Calculated properties

a collision-limit estimate on ωB97M-V//PBE0-D3(BJ) gives the gas-phase reaction Bi(NH2)3 → Bi(NH2)2 + NH2 (remark: not checked against measurements) a log10 of an upper bound on the high-pressure rate constant in s⁻¹ at 200 °C of -8.2, a log10 of an upper bound on the high-pressure rate constant in s⁻¹ at 300 °C of -3.6 and a log10 of an upper bound on the high-pressure rate constant in s⁻¹ at 400 °C of -0.3.
RPBE//rev-vdW-DF2 gives dissociation of adsorbed CNH₂ into adsorbed NH₂ and adsorbed C on the Si-terminated (112) surface of tetragonal MoSi₂ (remark: not checked against measurements; the surface itself rearranges) a ΔE_rxn (species adsorbed separately) of -0.29 eV.
RPBE + defect scattering theory predicts that a vanadium vacancy in tetragonal vanadium trialuminide [I4/mmm] (D0_22 structure) (remark: not checked against measurements; only the initial slope, as a whole at.% may add far less) has a direction-averaged residual resistivity per atomic percent in the dilute limit of 119 μΩ cm per at.%.
rev-vdW-DF2 predicts that the reaction CH2NH2* → CHNH2* + H* on Si-terminated NiSi2(111) has a d_TS(C-H), breaking bond of 1.79 Å, a magnitude of the imaginary frequency at the transition state in the rigid-slab approximation of 744 cm⁻¹, a Bader charge on the adsorbate in the transition state (net) of -0.73 e and a ZPE difference between transition state and initial state of -0.17 eV.
RPBE on r²SCAN geometries gives Ni diffusion by exchange with a vacancy in hexagonal tantalum disilicide [P6₂22] (Ta sublattice, paired with V_Ta, rich limits at the elemental references or the onset of spontaneous vacancy formation, other compounds not considered) (remark: the same calculation in r2SCAN missed its lab check; an upper bound; diffusion in real samples may be far faster) an activation energy of diffusion with equilibrium vacancies, Ta-rich of 7.83 eV and an activation energy of diffusion with equilibrium vacancies, Si-rich of 6.50 eV.
r²SCAN with HSE06 band edges gives a Pd atom occupying an In lattice site in cubic diindium trioxide (site 8a, first shell 6 × O at 2.18 Å on average, μ_i = μ_i(elemental)) (remark: not checked against measurements) a defect formation energy at mid-gap of 2.73 eV and a ground-state defect charge for E_F − E_V = E_g/2 of 1 e.
r2SCAN meta-GGA predicts that the bcc-Mo(110)/C40-TaSi₂(0001) heterointerface (stacking from bottom to top, 11:4 coincidence cell, strain ≤ 2.2%, close-packed rows rotated by 11° from one crystal to the next) (remark: this method missed its lab check; an idealized interface) has a Mo/TaSi₂ work of adhesion, Mo lower and TaSi₂ upper of 4.41 J/m^2.
rev-vdW-DF2 gives Si(nPr)Cl3 adsorbed on bare θ-TaN(0001), ending in Ta (adsorbed as the whole molecule, 1.12 per square nanometre) (remark: the same calculation in r2SCAN+rVV10 missed its lab check; the surface is metastable, as it has a lower form; at best metastable, as a reacted form is lower in r2SCAN+rVV10) an adsorbate binding energy E_b (more negative = stronger binding) of -0.81 eV.
r2SCAN meta-GGA predicts that a Ti vacancy in a stack of amorphous HfO2 and amorphous SiO2 between TiN(001) electrodes with 1.7 more O per nm² (in the electrode's outer plane at interface 1 (with the amorphous HfO2), at a site bonded to 5 N + 1 O, 8.6×10¹³ per cm²) (remark: one site in one model) has a shortest distance across the vacancy, N-N of 3.06 Å.
GGA-PBEsol predicts that V_Zr on the Zr-terminated (110) surface of CuAl₂-type Zr₂Si (bulk-terminated, minimum-surface-energy termination) (remark: the same calculation in r2SCAN missed its lab check on pure metals' adatoms; this ideal face wouldn't be stable in equilibrium) has a migration barrier along [001] of 2.28 eV, an activation energy for diffusion along [001] (formation + migration), stoichiometric crystal at 300 °C of 3.09 eV, an E_m⊥, migration barrier perpendicular to the [001] direction of 3.09 eV and an activation energy for diffusion perpendicular to [001] (formation + migration), stoichiometric crystal at 300 °C of 3.91 eV.
RPBE//r²SCAN+rVV10 gives the etch step *RuO3 + *Cl → RuO3Cl(g) (the Ru is an adatom, and takes Cl from the terrace) on Cl-covered Ru(0001) (4.0 Cl atoms per nm² on the terrace) (simulation cell with a 1.01 nm² cross-section parallel to the surface) (remark: not checked against measurements; a higher saddle may lie on the way; a lower path may exist; the open-shell product is less sure) a max_(i<j) (E_j − E_i) along the reaction path, including desorption of 3.95 eV.
HSE06 on r²SCAN geometries gives a Ga atom (neighbours O at 1.82, 1.84 and 1.85 Å; nearest metal In at 2.96 Å; 2.19 Å from the defect) at an O vacancy holding one H (charge 0; as H on metal; the missing O was bonded to 2 In and 2 Ga; nearest metals In at 1.7 Å, Zn at 1.8 Å, Ga at 2.2 Å, Ga at 3.2 Å and Ga at 3.6 Å) in a-InGaZnO (In:Ga:Zn = 2:3:1) (remark: not checked against measurements; a learned potential made the glass; it may ionize in a larger cell; this method's Ga and In couplings were 30 to 70% too small in two measured radicals; the isotropic part lacks core polarization; this form is never the stable one in HSE06) an A_iso(⁶⁹Ga) of 623 MHz, a smallest-magnitude principal value of the ⁶⁹Ga hyperfine tensor of 576 MHz, an intermediate-magnitude principal component of the gallium-69 hyperfine interaction of 583 MHz and a principal ⁶⁹Ga hyperfine coupling constant of largest magnitude of 709 MHz.
ωB97X-D3(BJ) predicts that the gas-phase reaction MoO2Br2 + cyclo[OSiH2OSiH2] → MoO2(OSiH2OSiH2Br)Br (second reactant: a molecular model of a siloxane ring of two Si; surface modeled: silica) has a Mo···Br separation in the product after cleavage of this bond of 3.62 Å, a BO_Mayer(Mo–Br) of the broken bond in the product of 0.09, an interatomic distance R(Mo-O) of the newly created bond in the product of 1.85 Å, a MBO of the newly formed Mo–O bond in the product of 0.85, an interatomic distance R(Si-Br) of the newly created bond in the product of 2.22 Å and a MBO of the newly formed Si–Br bond in the product of 1.09.
CCSD(T)//PBE0-D3(BJ) predicts that the gas-phase reaction Al(CH3CH(CH2)CH3)2(acac) → Al(CH3CH(CH2)CH3)2 + acac (acac: acetylacetonate) (remark: not checked against measurements) has a heat of reaction, ΔH, at 298 K of 577.9 kJ/mol.
LDA on PBEsol geometries predicts that C atoms randomly occupying interstitial sites in hexagonal cobalt metal [P6₃/mmc] (concentration of 12.0 per 100 lattice sites, magnetic moments initialized parallel) has a density of states at the Fermi level of 0.97 states/(eV atom).
harmonic transition-state theory on RPBE//rev-vdW-DF2 gives the reaction SiN(CH3)2* → N(CH3)2* + Si* on Si-terminated tetragonal WSi2(112) (remark: no saddle, as the path falls straight to the products) a log₁₀(k_−1/s⁻¹), reverse step, per site with θ = 1 for each reacting adsorbate, T = 300 °C of 6.0.
r²SCAN+rVV10 predicts that the band of the antisymmetric N-H stretch of weakly hydrogen-bonded NH2 bonded to Si (5 modes per cell) at the reacting site before the step N-H* + Hf(NEtMe)4 → N-Hf(NEtMe)3* + HNEtMe on β-Si₃N₄(0001) with surface densities of 6.0 nm⁻² for NH₂ and 6.0 nm⁻² for NH (cell covering 1.5 square nanometres) (remark: not checked against measurements) has an IR intensity per cell with the field normal to the surface of 18 km/mol.
LAK on r²SCAN geometries gives an O atom (bonded to 2 In and 1 Ga; 3.23 Å from the defect) at an O vacancy holding two H (charge 0; as two H on metals; the missing O was bonded to 4 In; nearest metals In at 2.1 Å, In at 2.2 Å, In at 2.6 Å, In at 2.6 Å and In at 3.3 Å) in a-InGaZnO (In:Ga:Zn = 4:2:3) (remark: such values missed their lab check; a learned potential made the glass) a ¹⁷O NMR quadrupolar coupling parameter C_Q of 4.97 MHz.
DD-PBE0 gives H interstitial in amorphous In-Zn-O (In:Zn = 1:2) (model 7 (156 atoms/cell), Fermi level at E_C, reservoir ½H₂) (remark: a learned potential made the glass; not checked against measurements; corrected for the glass's own relaxation) a formation energy at the most stable site in charge state +1 of -0.95 eV.
r²SCAN+rVV10 predicts that the reaction Al(acac)* + 2 F* → Al vacancy + AlF2(acac)(g) at a top Al atom (originally bonded to 4 F and 2 O) on AlOF (amorphous) (after surface restructuring, in a cell of 1.39 nm²) (remark: not checked against measurements; one site of one small amorphous model) has a desorption energy of the etching product of 5.39 eV.
optB88-vdW//r²SCAN+rVV10 predicts that the reaction Mo(NMe2)4 → C8H23MoN4* + H* (by C-H scission, on the surface's metal atoms; Mo(NMe2)4 = tetrakis(dimethylamido)molybdenum) at a full inhibitor layer of butanethiol (bound by BuSH → C4H9S* + ½ H2; 5.6 per nm²), less one molecule per cell, on bare TiN(100) (1.78 nm² cell) (remark: not checked against measurements; from a constrained structure, not a true saddle; its electronic state is in doubt; the inhibitors move aside, over an unknown barrier; the reference layer relaxed to a lower form) has a barrier height measured from the adsorbed state of 4.08 eV.
LAK on r²SCAN geometries gives an O atom (bonded to 2 In and 2 Zn; 3.28 Å from the defect) at an O vacancy holding one H (charge -1; as H on metal; the missing O was bonded to 2 In and 2 Zn; nearest metals Zn at 2.0 Å, In at 2.1 Å, In at 2.3 Å, Zn at 2.4 Å and Ga at 2.7 Å) in a-InGaZnO (In:Ga:Zn = 2:1:2) (remark: such values missed their lab check; a learned potential made the glass; it may ionize in a larger cell; metals trap two of the electrons, and in HSE06 such forms are almost never as stable as charge +1; the sign means little, as η is near 1) a ¹⁷O NMR quadrupolar coupling parameter C_Q of -1.03 MHz.
r²SCAN+rVV10 gives the reaction 1/2 H2(g) → H(surface) on H-adsorbed Ni(111) (θ = 28.9 H/nm², initially adsorbate-free surface) (simulation cell with a 0.62 nm² cross-section parallel to the surface) (remark: this method missed its lab check) an integral reaction energy at this coverage, averaged from zero coverage of -0.36 eV and a mean energy of reaction for raising the coverage from 19.2 per nm² to this value of 0.05 eV.
HSE06 hybrid DFT predicts that interstitial oxygen near the interface between amorphous HfO₂ and the underlying amorphous In₃GaZn₂O₈ (inside the amorphous HfO₂ film, 2.8 Å off interface 1, +2 state bonded to 3 hafnium and 1 oxygen, -2 state bonded to 3 hafnium) (remark: one site in one model; a metastable level; the glass itself may hold the carrier; the defect moves or rebonds away from this site; this method missed its lab check) has a Fermi level above the amorphous In₃GaZn₂O₈ VBM at which charge states 0 and -1 have equal formation energy of 1.37 eV, a separation between the amorphous In₃GaZn₂O₈ conduction-band edge and the 0/-1 trap level, E_C − E_t of 0.90 eV, a Fermi level above the amorphous HfO₂ VBM at which charge states 0 and -1 have equal formation energy of 1.81 eV and a separation between the amorphous HfO₂ conduction-band edge and the 0/-1 trap level, E_C − E_t of 3.74 eV.
r2SCAN meta-GGA predicts that a free-standing (010) slab, 0.62 nm thick, of orthorhombic titanium disilicide [Fddd] (slab of 9 atomic planes with two silicon-terminated surfaces, each cut 0.72 Å above the next titanium plane, indexed with a shortest and c longest) (remark: this method missed its lab check on elements' work functions) has a workfunction ϕ of 4.60 eV.
r²SCAN+rVV10 gives wurtzite Al₀.₇₅Sc₀.₂₅N with 16.7% Y on the cation sublattice (fully relaxed, single Al₂₈Sc₁₂Y₈N₄₈ SQS) an open-circuit longitudinal sound velocity along the c axis of 8.07 km s⁻¹.
ωB97M-V//ωB97X-D3(BJ) predicts that the gas-phase dissociative ionization e⁻ + GeBr2I2 → GeBr2I + I⁺ + 2 e⁻ (remark: not checked against measurements) has a minimum energy thermochemically required for the reaction at 0 K of 12.59 eV.
harmonic transition-state theory on optB88-vdW//rev-vdW-DF2 predicts that the reaction cyclo[C(CH2CH3)(SiH2)CHCHCHCH]* → cyclo[C(CH2CH3)(SiH)CHCHCHCH]* + H* on Ni/Si-terminated NiSi(111) (remark: the same calculation in rev-vdW-DF2 missed its lab check on barriers; the surface itself rearranges; a lower path, on which other bonds change too, may exist; the barrier may be too low, as DFT didn't follow the whole path) has a 200 °C forward rate constant, log10(k/s⁻¹) of 9.3, a 300 °C forward rate constant, log10(k/s⁻¹) of 10.0, a 400 °C forward rate constant, log10(k/s⁻¹) of 10.4 and a log₁₀(k_−1/s⁻¹), reverse step, per site with θ = 1 for each reacting adsorbate, T = 300 °C of 3.1.
DD-r²SCAN predicts that a native O interstitial complexed with a H interstitial defect in low quartz (silicon(IV) oxide) (M_tot = 1 μ_B at q = 0, M_tot = 0 μ_B at q = -1, metastable state at q = -1) (remark: from an extrapolated curve; such barriers missed their lab check, and real ones can be far lower) has an E_b,p (classical, CC diagram, q = -1 before capture) of 2.34 eV.
r²SCAN+rVV10 predicts that the reaction Mo(NMe2)4 → Mo(NMe2)3* + NMe2* (Mo(NMe2)4 = tetrakis(dimethylamido)molybdenum) on bare Pt(111) (1.07 nm² cell) (remark: crowded by its periodic images; its electronic state is in doubt; other bonds change too) has a transition-state Bader charge of the reacting Pt atom of 0.19 e, a transition-state Bader charge of the reacting Mo atom of 1.89 e and a transition-state Bader charge of the reacting N atom of -0.97 e.
PBEsol (partly with r²SCAN force constants) + T-matrix and Boltzmann transport predicts that O on Sb's site in AlSb [F-43m] (charge -1, O relaxed off the site, no free-carrier scattering, 1e20 defects/cm³) (remark: the same calculation in r2SCAN missed its lab check on dopants that give free carriers; the defect's scattering is probably a little low) has a κ_L at 200 K of 15.0 W/mK, a κ_L at 400 K of 9.62 W/mK and a κ_L at 600 K of 7.33 W/mK.
RPBE on r²SCAN geometries gives an additional ruthenium atom in the amorphous Ta₄N₅ matrix (seeded in the largest open-volume sites and relaxed, site-averaged) (remark: the same calculation in r2SCAN missed its lab check; a learned potential made the glass; the glass settled further at some sites; single hops understate the barrier to diffusion) a lowest hopping barrier (single jump) of 1.05 eV and a formation energy of the saddle-point configuration of the lowest-barrier hop, with μ_Ru = E(bulk Ru) of 2.16 eV.